First-principles data

When a 2D sheet of ordered PtS₀.₇₅Se₁.₂₅ is calculated with DFT (r2SCAN) (remark: doubtful), the electron affinity χ is 4.20 eV.
When a (11-20)-oriented surface of BrF₂Rb [R-3m] (9.1 Å film) is calculated with DFT (r2SCAN), the electron affinity χ is 3.02 eV.
We ran DFT (r2SCAN) on a (001)-oriented surface of F₆MoNa [Fm-3m] (4.2 Å film) and found that its electron affinity χ is 5.23 eV.
When a (110)-oriented surface of Ba₂MnO₆Po [Fm-3m] (11.6 Å film) is calculated with r2SCAN+rVV10 (remark: not the ground state), the electron affinity χ is 3.84 eV.
When a (010) surface slab of Cu₂SnS₃ (dicopper tin trisulfide) (about 11 Å thick (on the ordered crystal's own axes), with Se for the outermost S) is calculated with DFT (r2SCAN), the electron affinity χ is 4.46 eV.
We ran DFT (r2SCAN) on a (110)-oriented surface of TiS (titanium(II) sulfide) [I4₁md] (11.3 Å film) and found that its electron affinity χ is 3.08 eV.
We ran DFT (LDA) on a (010)-oriented surface of BeS₂Zn [Pmn2₁] (14.5 Å film) and found that its electron affinity χ is 3.41 eV.
We ran hybrid DFT (HSE06) on a (010)-oriented surface of PtS₂SnTe₂ [Imm2] (7.8 Å film) and found that its electron affinity χ is 4.87 eV.
We ran DFT (r2SCAN) on the (001) surface of BaCrO4 [Cmcm] (15.9 Å film) and found that its electron affinity χ is 4.57 eV.
We ran hybrid DFT (HSE06) on a (111) surface slab of Fr₂I₆Pt (about 13 Å thick (on the ordered crystal's own axes)) and found that its electron affinity χ is 4.43 eV.
When a 2D sheet of ordered W₀.₅Mo₀.₅STe [Pm] (1 layer) is calculated with rVV10, the electron affinity χ is 3.87 eV.
We ran rVV10 on a 2D sheet of At₂FLa [R3m] (2 layers) (remark: doubtful: the result may have an error that comes from the set-up or the analysis) and found that its electron affinity χ is 3.82 eV.
We ran DFT (PBEsol) on the (100) surface of LiAuS2 [C2/m] (13.4 Å film) and found that its electron affinity χ is 5.53 eV.
We ran r2SCAN+rVV10 on a (11-20)-oriented surface of CuLaS₂ [P3m1] (12.1 Å film) and found that its electron affinity χ is 2.37 eV.
When a (010)-oriented surface of ordered InCl₀.₆I₀.₄ [C2/m] (7.2 Å film) is calculated with DFT (r2SCAN) (remark: doubtful: the cell's symmetry or starting geometry may have kept it from a lower structure), the electron affinity χ is 3.88 eV.
When a (100)-oriented surface of CaMgP₄Si₂ [I-4] (6.3 Å film) is calculated with DFT (r2SCAN), the electron affinity χ is 5.45 eV.
We ran DFT (PBEsol) on the (001) surface of MgCd2S3 [Immm] (11.3 Å film) and found that its electron affinity χ is 4.91 eV.
We ran vdW-DF on the (001) surface of BaTiO3 [P21/m] (6.3 Å film) and found that its electron affinity χ is 0.96 eV. As measured, BaTiO3 (P4mm) has an electron affinity of 3.82 eV.
When a (11-20)-oriented surface of CdCl₆Sn [R-3] (9.4 Å film) is calculated with DFT (LDA), the electron affinity χ is 6.62 eV.
When a (010)-oriented surface of CdK₂O₂ [Pbcn] (6.1 Å film) is calculated with DFT (LDA) (remark: doubtful: the cells may differ in a second way, such as a distortion that only some of them made, so their differences needn't come from the stated change), the electron affinity χ is 1.75 eV.
When the (100) surface of Cs2IrFCl5 [I4mm] (14.2 Å film) is calculated with DFT (r2SCAN) (remark: doubtful: the smearing may have much effect on the result), the electron affinity χ is 5.99 eV.
We ran DFT (LDA) on a 2D sheet of BrHIY [R3m] (1 layer) (remark: doubtful) and found that its electron affinity χ is 3.15 eV.
We ran DFT (r2SCAN) on a (100)-oriented surface of GaNbO₆Sr₂ [I4/m] (5.5 Å film) and found that its electron affinity χ is 1.17 eV.
We ran DFT (LDA) on a 2D sheet of As₂STe₂ [P-1] (2 layers) and found that its electron affinity χ is 5.15 eV.